Computed values

B2 ScAg [Pm-3m], averaged over orientations, single crystal with fully diffuse surfaces by RPBE + a Boltzmann size-effect model (remark: not checked against measurements; its bulk resistivity comes from a calculation that missed its lab check) => thin-film resistivity at 295 K (5 nm thick) 29.5 μΩ cm, thin-film resistivity at 295 K (10 nm thick) 23.7 μΩ cm, thin-film resistivity at 295 K (20 nm thick) 20.8 μΩ cm, thin-film resistivity at 295 K (50 nm thick) 19.3 μΩ cm
orthorhombic Pd2Ta [Immm], single-crystalline, specularity parameter p = 0, average over crystal orientations by r2SCAN + a Boltzmann size-effect model (remark: not checked against measurements; its bulk resistivity comes from a calculation that missed its lab check) => thin-film resistivity at 295 K (5 nm thick) 32.0 μΩ cm, thin-film resistivity at 295 K (10 nm thick) 25.4 μΩ cm, thin-film resistivity at 295 K (20 nm thick) 21.8 μΩ cm, thin-film resistivity at 295 K (50 nm thick) 19.7 μΩ cm
orthorhombic nickel monosilicide [Pmmn], orientation average, monocrystalline, completely diffuse surface scattering, lattice constant a < b by PBEsol + a Boltzmann size-effect model (remark: not checked against measurements; its bulk resistivity comes from a calculation that missed its lab check) => thin-film resistivity at 295 K (5 nm thick) 22.2 μΩ cm, thin-film resistivity at 295 K (10 nm thick) 16.2 μΩ cm, thin-film resistivity at 295 K (20 nm thick) 12.9 μΩ cm, thin-film resistivity at 295 K (50 nm thick) 10.8 μΩ cm
hcp ruthenium, single-crystalline, specularity parameter p = 0, average over crystal orientations by PBEsol + a Boltzmann size-effect model => thin-film resistivity at 295 K (5 nm thick) 10.8 μΩ cm, thin-film resistivity at 295 K (10 nm thick) 8.44 μΩ cm, thin-film resistivity at 295 K (20 nm thick) 7.19 μΩ cm, thin-film resistivity at 295 K (50 nm thick) 6.44 μΩ cm
hexagonal Ag5Sr [P6/mmm], (0001)-oriented single crystal, current in the (0001) plane at 90° to [11-20], completely diffuse boundary scattering at the surfaces by r2SCAN + a Boltzmann size-effect model (remark: not checked against measurements; its bulk resistivity comes from a calculation that missed its lab check) => thin-film resistivity at 295 K (5 nm thick) 21.8 μΩ cm, thin-film resistivity at 295 K (10 nm thick) 16.5 μΩ cm, thin-film resistivity at 295 K (20 nm thick) 13.4 μΩ cm
6R-calcium disilicide, monocrystalline with (10-11) top facet, current flow along [-12-10], zero surface specularity by r2SCAN + a Boltzmann size-effect model (remark: not checked against measurements; its bulk resistivity comes from a calculation that missed its lab check) => thin-film resistivity at 295 K (5 nm thick) 66.4 μΩ cm, thin-film resistivity at 295 K (10 nm thick) 48.1 μΩ cm, thin-film resistivity at 295 K (20 nm thick) 37.7 μΩ cm
cubic Al2IrLi [Fm-3m], monocrystalline with (110) top facet, current flow along [1-10], zero surface specularity by r2SCAN + a Boltzmann size-effect model (remark: not checked against measurements; its bulk resistivity comes from a calculation that missed its lab check) => thin-film resistivity at 295 K (5 nm thick) 16.1 μΩ cm, thin-film resistivity at 295 K (10 nm thick) 13.0 μΩ cm, thin-film resistivity at 295 K (20 nm thick) 11.3 μΩ cm
C40 niobium disilicide, (10-10)-oriented single crystal, current in the (10-10) plane at 90° to [-12-10], completely diffuse boundary scattering at the surfaces by r2SCAN + a Boltzmann size-effect model (remark: not checked against measurements; its bulk resistivity comes from a calculation that missed its lab check) => thin-film resistivity at 295 K (5 nm thick) 31.0 μΩ cm, thin-film resistivity at 295 K (10 nm thick) 25.9 μΩ cm, thin-film resistivity at 295 K (20 nm thick) 23.5 μΩ cm
CaZn2Al2 [I4/mmm], (100) top surface, current along [010], single crystal with fully diffuse surfaces by r2SCAN + a Boltzmann size-effect model (remark: not checked against measurements; its bulk resistivity comes from a calculation that missed its lab check) => thin-film resistivity at 295 K (5 nm thick) 18.6 μΩ cm, thin-film resistivity at 295 K (10 nm thick) 13.8 μΩ cm, thin-film resistivity at 295 K (20 nm thick) 10.9 μΩ cm
RuSb [Pnma], (111) top surface, current in that plane and perpendicular to [1-10], single crystal with fully diffuse surfaces by r2SCAN + a Boltzmann size-effect model (remark: not checked against measurements; its bulk resistivity comes from a calculation that missed its lab check) => thin-film resistivity at 295 K (5 nm thick) 82.8 μΩ cm, thin-film resistivity at 295 K (10 nm thick) 75.1 μΩ cm, thin-film resistivity at 295 K (20 nm thick) 71.5 μΩ cm
Al4Ca [I4/mmm], averaged over orientations, single crystal with fully diffuse surfaces by r2SCAN + a Boltzmann size-effect model (remark: not checked against measurements; its bulk resistivity comes from a calculation that missed its lab check) => thin-film resistivity at 295 K (5 nm thick) 51.8 μΩ cm, thin-film resistivity at 295 K (10 nm thick) 40.1 μΩ cm, thin-film resistivity at 295 K (20 nm thick) 33.9 μΩ cm, thin-film resistivity at 295 K (50 nm thick) 30.2 μΩ cm
fcc rhodium metal, monocrystalline with (001) top facet, current flow along [110], zero surface specularity by r2SCAN + a Boltzmann size-effect model => thin-film resistivity at 295 K (5 nm thick) 8.14 μΩ cm, thin-film resistivity at 295 K (10 nm thick) 6.33 μΩ cm, thin-film resistivity at 295 K (20 nm thick) 5.37 μΩ cm
YRu2Si2 [I4/mmm], (100) top surface, current along [010], single crystal with fully diffuse surfaces by r2SCAN + a Boltzmann size-effect model (remark: not checked against measurements; its bulk resistivity comes from a calculation that missed its lab check) => thin-film resistivity at 295 K (5 nm thick) 36.5 μΩ cm, thin-film resistivity at 295 K (10 nm thick) 27.8 μΩ cm, thin-film resistivity at 295 K (20 nm thick) 22.9 μΩ cm
tetragonal Al5Ni2Zr [I4/mmm], monocrystalline with (001) top facet, current flow along [100], zero surface specularity by r2SCAN + a Boltzmann size-effect model (remark: not checked against measurements; its bulk resistivity comes from a calculation that missed its lab check) => thin-film resistivity at 295 K (5 nm thick) 21.5 μΩ cm, thin-film resistivity at 295 K (10 nm thick) 16.5 μΩ cm, thin-film resistivity at 295 K (20 nm thick) 13.7 μΩ cm
ThCr2Si2-type Ir2YSi2, (110)-oriented single crystal, current in the (110) plane at 90° to [1-11], completely diffuse boundary scattering at the surfaces by r2SCAN + a Boltzmann size-effect model (remark: not checked against measurements; its bulk resistivity comes from a calculation that missed its lab check) => thin-film resistivity at 295 K (5 nm thick) 33.9 μΩ cm, thin-film resistivity at 295 K (10 nm thick) 28.0 μΩ cm, thin-film resistivity at 295 K (20 nm thick) 24.7 μΩ cm
tetragonal Os2LaSi2 [I4/mmm], single-crystalline, specularity parameter p = 0, average over crystal orientations by r2SCAN + spin-orbit coupling + a Boltzmann size-effect model (remark: not checked against measurements; its bulk resistivity comes from a calculation that missed its lab check) => thin-film resistivity at 295 K (5 nm thick) 42.7 μΩ cm, thin-film resistivity at 295 K (10 nm thick) 33.4 μΩ cm, thin-film resistivity at 295 K (20 nm thick) 28.6 μΩ cm, thin-film resistivity at 295 K (50 nm thick) 25.9 μΩ cm
LuNi2Si2 [I4/mmm], (111) top surface, current along [1-10], single crystal with fully diffuse surfaces by r2SCAN + a Boltzmann size-effect model (remark: not checked against measurements; its bulk resistivity comes from a calculation that missed its lab check) => thin-film resistivity at 295 K (5 nm thick) 30.0 μΩ cm, thin-film resistivity at 295 K (10 nm thick) 25.4 μΩ cm, thin-film resistivity at 295 K (20 nm thick) 22.9 μΩ cm
orthorhombic scandium digermanide [Cmcm], monocrystalline with (010) top facet, current flow along [001], zero surface specularity by r2SCAN + a Boltzmann size-effect model (remark: not checked against measurements; its bulk resistivity comes from a calculation that missed its lab check) => thin-film resistivity at 295 K (5 nm thick) 19.7 μΩ cm, thin-film resistivity at 295 K (10 nm thick) 16.5 μΩ cm, thin-film resistivity at 295 K (20 nm thick) 14.8 μΩ cm
CuBe [Pm-3m], averaged over orientations, single crystal with fully diffuse surfaces by r2SCAN + a Boltzmann size-effect model (remark: not checked against measurements; its bulk resistivity comes from a calculation that missed its lab check) => thin-film resistivity at 295 K (5 nm thick) 9.69 μΩ cm, thin-film resistivity at 295 K (10 nm thick) 6.89 μΩ cm, thin-film resistivity at 295 K (20 nm thick) 5.35 μΩ cm, thin-film resistivity at 295 K (50 nm thick) 4.40 μΩ cm
L12 InMg3, (110)-oriented single crystal, current in the (110) plane at 90° to [001], completely diffuse boundary scattering at the surfaces by r2SCAN + a Boltzmann size-effect model (remark: not checked against measurements; its bulk resistivity comes from a calculation that missed its lab check) => thin-film resistivity at 295 K (5 nm thick) 15.1 μΩ cm, thin-film resistivity at 295 K (10 nm thick) 11.0 μΩ cm, thin-film resistivity at 295 K (20 nm thick) 8.56 μΩ cm
cubic AlScAg2 [Fm-3m], single-crystalline, specularity parameter p = 0, average over crystal orientations by RPBE + a Boltzmann size-effect model (remark: not checked against measurements; its bulk resistivity comes from a calculation that missed its lab check) => thin-film resistivity at 295 K (5 nm thick) 34.2 μΩ cm, thin-film resistivity at 295 K (10 nm thick) 26.8 μΩ cm, thin-film resistivity at 295 K (20 nm thick) 23.0 μΩ cm, thin-film resistivity at 295 K (50 nm thick) 20.8 μΩ cm
trigonal In3Pd2 [P-3m1], monocrystalline with (10-10) top facet, current flow along [-12-10], zero surface specularity by r2SCAN + a Boltzmann size-effect model (remark: not checked against measurements; its bulk resistivity comes from a calculation that missed its lab check) => thin-film resistivity at 295 K (5 nm thick) 22.3 μΩ cm, thin-film resistivity at 295 K (10 nm thick) 15.3 μΩ cm, thin-film resistivity at 295 K (20 nm thick) 11.4 μΩ cm
Ru2NbAl [Fm-3m], averaged over orientations, single crystal with fully diffuse surfaces by r2SCAN + spin-orbit coupling + a Boltzmann size-effect model (remark: not checked against measurements; its bulk resistivity comes from a calculation that missed its lab check; it has a gap in HSE06, so may be no metal) => thin-film resistivity at 295 K (5 nm thick) 239 μΩ cm, thin-film resistivity at 295 K (10 nm thick) 154 μΩ cm, thin-film resistivity at 295 K (20 nm thick) 105 μΩ cm, thin-film resistivity at 295 K (50 nm thick) 72.2 μΩ cm
hexagonal titanium aluminum carbide 312 [P6_3/mmc], single-crystalline, specularity parameter p = 0, average over crystal orientations by RPBE + a Boltzmann size-effect model (remark: not checked against measurements; its bulk resistivity comes from a calculation that missed its lab check) => thin-film resistivity at 295 K (5 nm thick) 67.0 μΩ cm, thin-film resistivity at 295 K (10 nm thick) 50.2 μΩ cm, thin-film resistivity at 295 K (20 nm thick) 41.1 μΩ cm, thin-film resistivity at 295 K (50 nm thick) 35.7 μΩ cm
WAlB [Cmcm], (010) top surface, current in that plane and perpendicular to [001], single crystal with fully diffuse surfaces by r2SCAN + a Boltzmann size-effect model (remark: not checked against measurements; its bulk resistivity comes from a calculation that missed its lab check) => thin-film resistivity at 295 K (5 nm thick) 18.3 μΩ cm, thin-film resistivity at 295 K (10 nm thick) 15.0 μΩ cm, thin-film resistivity at 295 K (20 nm thick) 13.2 μΩ cm
half-Heusler SnAuMg, single-crystalline, specularity parameter p = 0, average over crystal orientations by PBEsol + a Boltzmann size-effect model (remark: not checked against measurements; its bulk resistivity comes from a calculation that missed its lab check) => thin-film resistivity at 295 K (5 nm thick) 18.1 μΩ cm, thin-film resistivity at 295 K (10 nm thick) 13.0 μΩ cm, thin-film resistivity at 295 K (20 nm thick) 10.1 μΩ cm, thin-film resistivity at 295 K (50 nm thick) 8.29 μΩ cm
epsilon1-copper germanide, top surface (111), transport within that plane at right angles to [10-1], monocrystalline, completely diffuse boundary scattering, cell chosen with a < b by r2SCAN + a Boltzmann size-effect model (remark: not checked against measurements; its bulk resistivity comes from a calculation that missed its lab check) => thin-film resistivity at 295 K (5 nm thick) 16.0 μΩ cm, thin-film resistivity at 295 K (10 nm thick) 11.9 μΩ cm, thin-film resistivity at 295 K (20 nm thick) 9.69 μΩ cm
orthorhombic PtMo [Pmma], (010)-oriented single crystal, current in the (010) plane at 90° to [100], completely diffuse boundary scattering at the surfaces by r2SCAN + a Boltzmann size-effect model (remark: not checked against measurements; its bulk resistivity comes from a calculation that missed its lab check) => thin-film resistivity at 295 K (5 nm thick) 50.1 μΩ cm, thin-film resistivity at 295 K (10 nm thick) 41.9 μΩ cm, thin-film resistivity at 295 K (20 nm thick) 37.4 μΩ cm
D022 HfAl3 [I4/mmm], J ⟂ [1-10] within the (111) surface plane, single crystal, diffuse surfaces with p = 0, Strukturbericht D0_22 by r2SCAN + a Boltzmann size-effect model (remark: not checked against measurements; its bulk resistivity comes from a calculation that missed its lab check) => thin-film resistivity at 295 K (5 nm thick) 24.3 μΩ cm, thin-film resistivity at 295 K (10 nm thick) 17.5 μΩ cm, thin-film resistivity at 295 K (20 nm thick) 13.7 μΩ cm
Ru2Al3 [I4/mmm], averaged over orientations, single crystal with fully diffuse surfaces by RPBE + a Boltzmann size-effect model (remark: not checked against measurements; its bulk resistivity comes from a calculation that missed its lab check) => thin-film resistivity at 295 K (5 nm thick) 33.9 μΩ cm, thin-film resistivity at 295 K (10 nm thick) 24.3 μΩ cm, thin-film resistivity at 295 K (20 nm thick) 18.9 μΩ cm, thin-film resistivity at 295 K (50 nm thick) 15.4 μΩ cm
monoclinic AlAu [P2_1/m], single-crystalline, specularity parameter p = 0, average over crystal orientations by PBEsol + a Boltzmann size-effect model (remark: not checked against measurements; its bulk resistivity comes from a calculation that missed its lab check) => thin-film resistivity at 295 K (5 nm thick) 26.8 μΩ cm, thin-film resistivity at 295 K (10 nm thick) 19.6 μΩ cm, thin-film resistivity at 295 K (20 nm thick) 15.6 μΩ cm, thin-film resistivity at 295 K (50 nm thick) 13.3 μΩ cm
rhombohedral Ni3Mg2Si [R-3m], (0001)-oriented single crystal, current in the (0001) plane at 90° to [11-20], completely diffuse boundary scattering at the surfaces by r2SCAN + a Boltzmann size-effect model (remark: not checked against measurements; its bulk resistivity comes from a calculation that missed its lab check) => thin-film resistivity at 295 K (5 nm thick) 68.3 μΩ cm, thin-film resistivity at 295 K (10 nm thick) 47.9 μΩ cm, thin-film resistivity at 295 K (20 nm thick) 35.8 μΩ cm